PET-OMAD-S+D3(BJ) (machine-learned potential) gives PtZrSSe3 [Pm] (remark: without LO-TO splitting) a highest zone-center phonon of 400 cm⁻¹.